- Mn2C (space group #58): DFT (PBEsol) computed band gap Eg 0.0 eV
- Ga3Al2SbN3As3 (space group #157): DFT (PBEsol) computed band gap Eg 0.0 eV